Computed values

According to DFT-HSE06, TiLa2SrO6 (No. 148) has a computed lowest direct bandgap of 4.956 eV.
At the DFT (LDA) level, BaPbHf2O6 (Imm2) shows a ΔE_f of -3.27 eV atom⁻¹.
In the lab, Ca2SiO4 (larnite) shows a refractive index of 1.715 (at 589 nm, single tabulated value). At the DFT-r2SCAN level, dicalcium silicate (No. 55) shows a mean high-frequency relative permittivity of 3.472 and a direction-averaged n(0) of 1.863.
At the PET-OMat-S (machine-learned potential) level, Al3FeTiZr (No. 160) shows an elastic constant C44 of 76.18 GPa, a Poisson's ratio (Hill) of 0.255, a v_L (polycrystal) of 6.679 km s⁻¹, a polycrystalline transverse sound velocity of 3.830 km s⁻¹ and a Debye temperature from elastic constants of 502.5 K.
According to DFT-PBEsol, Sc4Ba3O9 (No. 148) (remark: doubtful) has an effective mass of electrons of 0.83 m_0.
At the PET-OMat-S (machine-learned potential) level, Hf3Pd (P4/mmm) shows a bulk modulus B_0 of 121 GPa.
According to SevenNet-0+D3(BJ) (machine-learned potential), SiHF3 (Cmc21) (at 6 GPa) has a volume of 10.1 Å³ per atom.
According to DFT-PBEsol, Y3ScO6 (R-3) (+2% uniaxial strain along [11-20]) (remark: without LO-TO splitting) has a top zone-centre optical mode of 618 cm⁻¹.
According to DFT-r2SCAN, AlMgNS (No. 123) (remark: without LO-TO splitting) has a top zone-centre optical mode of 522 cm⁻¹.
At the DFT (LDA) level, ZnSr2Te2F2 (No. 115) (remark: without LO-TO splitting) shows a top zone-centre optical mode of 302 cm⁻¹.
At the SCAN level, Ir2B3 (No. 194) shows a N(E) within ~0.2 eV of E_F of 0.186 states/eV per atom.
According to DFT-r2SCAN, ordered Sc2CS0.5Se0.5 (No. 187) has a ΔE_f of -1.52 eV atom⁻¹.
According to DFT (LDA), Ba2HFI2 (No. 115) (+1.6% strain applied along the [110] axis) has a volume of 26.5 Å³ per atom.
According to PET-OMat-S (machine-learned potential), PbSn4SeTe4 (No. 8) has a volume of 32.7 Å³ per atom.
According to DFT (LDA), Li2GeSe3 (No. 9) has a computed electronic band gap of 1.69 eV.
At the DFT-r2SCAN level, Sc4Sb3Se (No. 221) shows a Poisson's ratio (Hill) of 0.246, a v_L (polycrystal) of 5.012 km s⁻¹, a polycrystalline transverse sound velocity of 2.909 km s⁻¹ and a Debye temperature from elastic constants of 331.5 K.